DFT results

Crystal, Symmetry, Theory, Formation energy per atom [eV atom⁻¹]
monoclinic In2Na2SiS6, Cc, revTPSS, -0.89